Calculated properties

C10H12I8N2Te in C2/c / r2SCAN+rVV10 / mean Bader charge (C) 0.20 e / mean Bader charge (H) 0.18 e / mean Bader charge (N) -1.35 e / mean Bader charge (Te) 0.86 e / mean Bader charge (I) -0.30 e
Pd4Ag in R-3m / r²SCAN / energy of formation -0.02 eV/atom
magnesium thioaluminate in R-3m / r2SCAN + spin-orbit coupling / valence spin splitting 0.00 meV / valence spin splitting coefficient α 0.00 eV Å / conduction spin splitting 0.00 meV / conduction spin splitting coefficient α 0.00 eV Å
La2Mn2O3Se2 in I4/mmm / r²SCAN / energy above hull 0.0 meV/atom / cohesive energy 5.64 eV/atom / density 6.09 g/cm³
PdPt5Bi in P4/mmm / r²SCAN / width of hyperbolic range 0.00 eV / mean interband ε2 from 800 to 2500 nm 60
KLiNpBr6 in P-31c / r2SCAN+U / net moment 0.33 μB/atom
Ti3Pt2Ga4 in C2/m / r²SCAN / shear modulus 74.9 GPa / Young's modulus 192 GPa / Poisson ratio 0.28 / density 9.64 g/cm³ / hydrostatic bulk modulus 145 GPa / universal anisotropy index 0.28
RbK3U2Te6 in C2/m / r2SCAN+rVV10 / magnetisation 0.10 T / spin polarisation at Fermi level 100 %
Y2HfRh2 in P4/mbm / r²SCAN / colour CIELAB (L*) 77 / colour CIELAB (a*) -2 / colour CIELAB (b*) -3 / colour CIELAB (C*) 4
RbLiSnSe3 in P21/m / r2SCAN+rVV10 / electron mass (along b) 0.22 m_e / electron mass (at 3° from [101]) 0.30 m_e / electron mass (along [10−1]) 0.38 m_e
Ta2SiC in P63/mmc / r²SCAN / mean interband ε2 from 800 to 2500 nm 30
Ni3Pt in Imm2 / r²SCAN / density 12.8 g/cm³
Ba6AuZn2 in C2/m / r²SCAN / energy of formation -0.23 eV/atom
K6TcP4 in P63mc / r2SCAN+rVV10 / energy of formation -0.48 eV/atom
C7H6Cl2N4 in P21/c / r2SCAN+rVV10 / energy of formation 0.01 eV/atom
KAgBiCl6 in C2 / HSE06 / sizes of the largest moments within atomic spheres (Ag) 0.43 μB / sizes of the largest moments within atomic spheres (Cl) 0.13 μB
Sc3Ir in Cmcm / r²SCAN / resistivity times mean free path along worst axis 46.9 ×10⁻¹⁶ Ω m²
BaPb4Cl10 in R-3m / HSE06 / calculated least direct gap 4.79 eV / calculated band gap with spin-orbit coupling 3.70 eV / calculated least direct gap with spin-orbit coupling 3.75 eV
SrCeAs2 in P63/mmc / HSE06 / calculated band gap 1.12 eV
YHBr2 in R3m / r2SCAN+rVV10 / distance to the next valence band 0.94 eV
Tc3Se4I in P21/c / r2SCAN+rVV10 / nearest neighbours (Tc–Se) 2.48 Å / nearest neighbours (Tc–I) 2.79 Å
NaLiMnTe2 in P3m1 / r2SCAN+rVV10 shifted to the HSE06 gap / refractive index at long wavelengths 2.36 / electronic permittivity 5.58 / refractive index at 589 nm 2.55 / birefringence at long wavelengths 0.031 / birefringence at 589 nm 0.048 / onset of direct absorption at 1 per μm 2.76 eV
ZrPt5Al in P4/mmm / r²SCAN / elastic constant (C11) 316 GPa / elastic constant (C12) 172 GPa / elastic constant (C13) 159 GPa / elastic constant (C33) 297 GPa / elastic constant (C44) 101 GPa / elastic constant (C66) 126 GPa
Ba2Sr6IrPt in Fm-3m / r²SCAN / mean Bader charge (Ir) -2.93 e / mean Bader charge (Pt) -2.48 e